PW91 run on WC-type NNb finished: density of states within about 0.2 eV of the Fermi level = 0.119 states/eV per atom